Calculated properties

GaAs (F-43m) with Y on 6.25% of the Ga sites (1.4×10²¹ cm⁻³), periodic array of neutral dopants, at the undoped r2SCAN lattice, no spin-orbit coupling by r2SCAN (remark: not checked against measurements) => number of free carriers per dopant in the host's bands 0.00
gaseous In(OiPr), name: isopropoxoindium by G0W0@ωB97X-D3(BJ)//ωB97X-D3(BJ) => binding energy of occupied level 1 (counted from the highest, with levels of like energy grouped) 8.7 eV